Computed values

vdW-DF2 run on SiH₄ on the bare rhenium (0001) surface, coverage 0.95 per nm², intact (remark: partly dissociated, with a bond stretched by over 18%) finished: shortest bond from adsorbate Si to surface Re = 2.53 Å